DFT results

Q: What does Meep, on r2SCAN with the gap of VASP's r2SCAN give for BaPbTi2O6 in I4mm (gap: own, wavelength: 248, period: 100, width: 30, height: 150)?
A: The wire-grid ER (248 nm) is 44.4 dB and the wire-grid pass-axis transmission (248 nm) is 42 %.

Q: What does Meep, on r2SCAN with the gap of G0W0 from r2SCAN give for YWB4 in Pbam (gap: G0W0, wavelength: 248, period: 100, width: 30, height: 150)?
A: The wire-grid ER (248 nm) is 39.4 dB and the wire-grid pass-axis transmission (248 nm) is 42 %.

Q: What does Meep, on r2SCAN give for Hf2TiSnB4 in P-6m2?
A: The wire-grid ER (248 nm) is 31.7 dB and the wire-grid pass-axis transmission (248 nm) is 47 %.

Q: What does Meep, on r2SCAN with the gap of HSE06 give for tetragonal BaBi<sub>3</sub>O<sub>4</sub>SeI in P4/nmm?
A: The wire-grid ER (248 nm) is 47.2 dB and the wire-grid pass-axis transmission (248 nm) is 40 %.

Task: estimate the Meep, on r2SCAN result for tetragonal TiTa<sub>2</sub>W<sub>3</sub>RuOs<sub>2</sub>Sn in P4/nmm.
Answer: wire-grid ER (248 nm) 35.4 dB and wire-grid pass-axis transmission (248 nm) 48 %